Calculations on rhombohedral CsBiTe₂ in R-3m with PET-OMAD-S (machine-learned potential) yield a bulk modulus of 23 GPa.
With PET-OMAD-S (machine-learned potential), we obtain for trigonal LaAl₂SiSn in P3m1 a bulk modulus of 65 GPa.